An S atom (bonded to 2 O, and to 2 Ru of the surface) of intact adsorbed SO2 on Ru(0001), with a quarter layer of O in hcp hollows (2×2) (coverage 0.99 per nm²) was studied in RPBE ΔSCF on r²SCAN+rVV10 geometries (remark: not checked against measurements), where its E$_{B}$(S 2p3/2) + Φ(adsorbate-free surface) − E$_{B}$(S 2p3/2 of S bonded to 2 O in gas-phase SO$_{2}$) equals -4.58 eV.

An S atom (bonded to 2 H, and to Zr of the surface; donating an H bond to O) of intact adsorbed H2S on pristine monoclinic ZrO$_{2}$(-111) (surface coverage 0.75 nm⁻²) was studied in HSE06 ΔSCF on r²SCAN+rVV10 geometries (remark: not checked against measurements; at best metastable, as a reacted form is lower), where its ΔBE(S 2p3/2) vs. gas-phase H$_{2}$S (reference S bonded to 2 H) equals -1.37 eV.